formula & space group & system & lab value & functional & remark & enthalpy of formation [eV/atom] \\
\hline
PbSe & Cmcm & - & PbSe (clausthalite, Fm-3m): formation enthalpy = -24.6 kcal/mol & PET-MAD-S 1.6 (machine-learned potential) & doubtful: it includes the strain energy of another functional's geometry & -0.65 \\
Sb2GaP2As & P3m1 & - & - & WC & - & 0.11 \\
FeMn$_2$Pt & Pmmm & - & - & PBE & not the ground state; doubtful: it includes the strain energy of another functional's geometry & -0.02 \\
TiSnPt$_2$S$_8$ & C2/m & - & - & PBE & - & -0.54 \\
KLiTa$_2$O$_6$ & R32 & - & - & SevenNet-l3i5 (machine-learned potential) & - & -2.62 \\
Ca$_2$TeSe & P4mm & ordered P4mm structure with 33% unlike-atom pairs & - & PBEsol & - & -1.81 \\
InGaAl2Sb4 & Pmm2 & - & - & PBEsol & - & -0.10 \\
CdCoSe$_2$ & R3m & - & - & PET-OMat-S (machine-learned potential) & - & -0.24 \\
GaAl3N4 & P3m1 & - & - & vdW-DF-cx & - & -1.47 \\
CuScO$_2$ & P$\bar{6}$m2 & - & - & MACE-MPA-0 (machine-learned potential) & - & -2.17 \\
NbMoSeTe$_3$ & P3m1 & - & - & LDA & doubtful: it includes the strain energy of another functional's geometry & -0.44 \\
Bi$_2$RuTiO$_6$ & Pmm2 & - & - & PBE & - & -1.45 \\
LiMg$_6$AlO$_8$ & P4/mmm & - & - & PBE & - & -2.68 \\
Mg2PdAl & F-43m & - & - & PET-MAD-S 1.6 (machine-learned potential) & - & -0.41 \\
In$_4$Te$_2$SeS & P3m1 & - & - & PBE+D3 & doubtful: it includes the strain energy of another functional's geometry & -0.45 \\
SiGe$_2$C & P3m1 & - & - & rev-vdW-DF2 & - & 0.56 \\
Al$_2$NP & R$\bar{3}$m & - & - & MACE-MPA-0 (machine-learned potential) & - & -0.51 \\
Sr$_2$HfZrN$_4$ & C2/m & - & - & revPBE & - & -1.49 \\
HfSiC$_2$ & P3m1 & - & - & SCAN & - & -0.19 \\
PtRhNiAl3 & P3m1 & - & - & vdW-DF-C09 & - & -0.84 \\
Y$_2$InN$_3$ & I4/mmm & - & - & PBE & - & -1.04 \\
PtPd$_2$Co$_3$Si$_3$ & Amm2 & - & - & optB88-vdW & doubtful: it includes the strain energy of another functional's geometry & -0.42 \\
WMo3Te8 & Imm2 & - & - & PBE & doubtful: it includes the strain energy of another functional's geometry & -0.21 \\
ReMoS$_2$Se$_2$ & P3m1 & - & - & PET-OMAD-S (machine-learned potential) & doubtful: it includes the strain energy of another functional's geometry & -0.55 \\
Ba$_2$ScTaO$_6$ & P4/mmm & - & - & SevenNet-0 (machine-learned potential) & - & -3.18 \\
InGa$_3$N$_4$ & Pm$\bar{3}$m & - & - & PBEsol & - & -0.01 \\
GaSbBr & P$\bar{3}$m1 & - & - & LDA & doubtful: it includes the strain energy of another functional's geometry & -0.22 \\
Ni$_3$Sn$_3$Sb & Cm & - & - & revPBE & doubtful: it includes the strain energy of another functional's geometry & -0.19 \\
Ta$_4$VC$_5$ & R$\bar{3}$m & - & - & WC & doubtful: it includes the strain energy of another functional's geometry & -0.67 \\
Al3PAsSb & P3m1 & - & - & LDA & - & -0.35 \\
Tl$_3$Ge & P6$_3$/mmc & - & - & PBE & doubtful: it relaxed to a cell whose proportions differ from the given one's by over 8% & 0.16 \\
Pd$_6$MnO$_8$ & Fm$\bar{3}$m & - & - & LDA & doubtful: it includes the strain energy of another functional's geometry & -0.52 \\